According to mBEEF, a (100) film of Mg2Zn2Al (about 13 Å thick (on the ordered crystal's own axes), with In for the outermost Mg) has a D(E) averaged from about 0.2 eV below to about 0.2 eV above EF of 0.402 states/eV per atom. According to HSE06, the (110) surface of V2MoMn [#216] (8.3 Å film) (remark: doubtful: it includes the strain energy of another functional's geometry) has a γ_surf of 3.20 J/m2.